First-principles data

At the PET-OMAD-S (machine-learned potential) level, cubic BaTiO3 (space group Pm-3m) (+2% biaxial strain in the (001) plane) shows an energy difference ΔE with respect to the unstrained lattice of 9.641 meV atom⁻¹ and an average in-plane normal stress (+ tensile, − compressive) of 5.974 GPa.